Simulation summary

At the PET-OMat-S (machine-learned potential) level, the (001) surface of NiAsSe [P213] (8.8 Å film) shows a surface energy γ of 0.4 J m⁻².
When SiO2 (quartz, P3121) is measured, the mean surface energy is 0.78 J/m² (powder). According to DFT-r2SCAN, the (0001) face of α-quartz SiO2 (slab thickness = 9.1 Å) (remark: doubtful: it includes the strain energy of another functional's geometry) has a surface energy γ of 2.5 J m⁻².
At the DFT (LDA) level, Ca4PAsI2 [#12] shows a hole effective mass (harmonic mean over directions) of 0.616 m_e.
According to DFT-r2SCAN, In2GaAl2As5 [#160] has an a-axis length of 4.132 Å, a c of 50.77 Å, a ρ of 4.830 g/cc, an average distance from each atom to its closest neighbor of 2.499 Å and a smallest interatomic separation of 2.446 Å.
At the PBE+D3(BJ) level, a two-dimensional structure of SnMoS2Se2 [#6] (1 monolayer) shows a N(E) within ~0.2 eV of EF of 0.369 states/eV per atom.
According to DFT-r2SCAN, the (010) surface of TlBS3 [P21/c] (11.8 Å film) has a surface energy γ of 0.1 J m⁻².
At the PBE+D3(BJ) level, In3TeSeS [Cm] shows a CBM effective mass of 0.09 m_e.
At the DFT-PBE level, PdCd3 [#221] (remark: doubtful: it includes the strain energy of another functional's geometry) shows an enthalpy of formation of -0.2 eV atom⁻¹.